DFT results

According to r2SCAN, La4CuSb4 [P-4m2] has a net magnetic moment μ of 0.0 Bohr magnetons per atom. At the r2SCAN+rVV10 level, K3Y4Te8 [C2/m] shows a ρ<sub>calc</sub> of 4.70 g/cm³ and a crystal binding energy relative to isolated atoms of 4.24 eV atom⁻¹. According to r2SCAN+rVV10, HfMo3Cl10 [C2/m] has a net magnetic moment μ of 0.0 Bohr magnetons per atom. According to a learned potential, on slabs that it relaxed and DFT didn't, hexagonal PbS [P6<sub>3</sub>/mmc, #194] has an area-weighted surface energy of the Wulff shape (MLIP-relaxed slabs, no DFT relaxation) of 0.43 J/m2, an area fraction of the dominant facet family in the Wulff shape (MLIP-relaxed slabs, no DFT relaxation) of 53 %, an equilibrium crystal shape (ECS) flatness (slabs relaxed by ML potential, not DFT) of 1, an elongation of the Wulff polyhedron based on surface slabs relaxed by a machine-learned force field instead of DFT of 1.08 and a sphericity Ψ of the Wulff construction from slabs optimized with a machine-learned interatomic potential and not with DFT of 0.96. According to r2SCAN+rVV10, Cd14SnSe16 [Cm] has a ρ<sub>calc</sub> of 5.58 g/cm³, a formation energy with respect to competing phases of 28 meV atom⁻¹ and a crystal binding energy relative to isolated atoms of 2.78 eV atom⁻¹. At the r2SCAN level, the (100) surface plane of triclinic Sc<sub>17</sub>Ti<sub>4</sub>Ta<sub>4</sub>C<sub>21</sub> [P-1, #2] shows a surface formation energy of 2.1 J/m2. According to r2SCAN, tetragonal TiVN [P4/nmm, #129] has a heat of formation of -1.3 eV atom⁻¹. According to r2SCANh, triclinic Ca<sub>23</sub>InPaW<sub>7</sub>O<sub>48</sub> [P-1, #2] has a calculated E<sub>gap</sub> of 4.0 eV.